First-principles data

TiVMn2As4 [P2/m] / DFT-r2SCAN (remark: metallic, and in good metals electrons carry most of the heat) / ratio of bulk to shear moduli (K/G) 1.49 / compressional wave velocity 5.17 km/s / transverse wave speed c_T 3.08 km/s / Debye-averaged speed of sound 3.41 km/s / T_D 392 K / minimum phonon thermal conductivity 0.94 W/m·K
InCuPtZr [F-43m, No. 216] / DFT-r2SCAN (remark: metallic, and in good metals electrons carry most of the heat) / ratio of bulk to shear moduli (K/G) 3.85 / compressional wave velocity 4.33 km/s / transverse wave speed c_T 1.90 km/s / Debye-averaged speed of sound 2.14 km/s / T_D 247 K / minimum phonon thermal conductivity 0.68 W/m·K